{"compound": "amorphous In-Ga oxide (In:Ga = 1:2)", "system": "O vacancy holding one H (charge 0; as H on metal; the missing O was bonded to 1 In and 2 Ga; nearest metals Ga at 1.8 Å, In at 2.2 Å, Ga at 2.3 Å, Ga at 3.3 Å and Ga at 3.7 Å)", "method": "HSE06 hybrid DFT", "remark": "not checked against measurements; a learned potential made the glass", "relative energy referenced to the average of the two adjacent charge states (if positive, not stable at any Fermi level) [eV]": 1.24}
{"compound": "an intermediate of the gas-phase oxidative addition NbCp(CO)3 + SiH2Cl2 → NbH(SiHCl2)Cp(CO)3", "system": "singlet, with both the old and the new bonds", "method": "PBE0-D3(BJ)//ωB97X-D3(BJ)", "remark": "not checked against measurements", "relative enthalpy at 298 K (vs. separated reactants) [kJ/mol]": -113.4}